Computed values

compound  case  method  remark  C_Q(¹⁷O) [MHz]
amorphous In-Ga-Zn oxide (In:Ga:Zn = 4:2:3)  O atom (bonded to 1 In and 2 Ga; 3.29 Å from the defect) at an O vacancy holding one H (charge +1; as H on metal; the missing O was bonded to 2 In and 1 Zn; nearest metals In at 2.0 Å, Zn at 2.1 Å, In at 2.1 Å, Ga at 3.5 Å and In at 3.5 Å)  LAK on r²SCAN geometries  such values missed their lab check; a learned potential made the glass  3.60
a-InGaZnO$_{4}$ (cooling rate 270 K/ps)  O atom (bonded to 1 In, 1 Ga and 2 Zn; 3.13 Å from the defect) at an O vacancy holding one H (charge +1; as H on metal; the missing O was bonded to 1 In and 2 Zn; nearest metals Zn at 1.8 Å, In at 2.2 Å, Zn at 2.3 Å, In at 2.8 Å and Ga at 3.1 Å)  LAK on r²SCAN geometries  such values missed their lab check; a learned potential made the glass; includes a lasting rearrangement of the glass  3.61
amorphous InGaZnO_x (In/Ga/Zn molar ratio 1/3/2)  O atom (bonded to 1 In, 2 Ga and 1 Zn; 3.11 Å from the defect) at interstitial H (charge -1; as a hydroxyl; nearest metals Ga at 2.3 Å, Zn at 2.6 Å, Ga at 2.7 Å, Zn at 2.9 Å and Zn at 3.3 Å)  HSE06 on r²SCAN geometries  such values missed their lab check; a learned potential made the glass; metals trap two of the electrons, and in HSE06 such forms are almost never as stable as charge +1  2.79
amorphous In-Ga-Zn oxide (In:Ga:Zn = 4:1:1)  O atom (bonded to 4 In; 3.33 Å from the defect) at an O vacancy (charge 0; the missing O was bonded to 2 In and 1 Ga; nearest metals In at 1.6 Å, In at 1.8 Å, Ga at 2.8 Å, In at 3.2 Å and In at 3.9 Å)  LAK on r²SCAN geometries  such values missed their lab check; a learned potential made the glass; includes a lasting rearrangement of the glass  2.74